Simulation summary

[vdW-DF-cx] BaPdSn3 (space group I4mm, No. 107): calculated band-gap energy = 0.00 eV
[r2SCAN] B4Co2Ta (space group Immm, No. 71), (010) slab, 7.8 Å thick: average distance from each atom to its closest neighbor = 1.921 Å, extent of the slab's atomic coordinates along the surface normal = 6.210 Å, shortest nearest-neighbor distance = 1.740 Å
[r2SCAN+rVV10] Te5Zr (space group Cmcm, No. 63), Co substitutional on Zr (Co_Zr), 1 of 6 replaced (remark: doubtful: the moment doesn't fit the electron count, so bands are partly filled on this k-mesh): calculated energy separation between the highest filled and lowest empty states = 0.000 eV
[HSEsol] ordered Mg0.5Hg0.25Zn0.25Te (space group P3m1, No. 156): calculated band-gap energy = 1.25 eV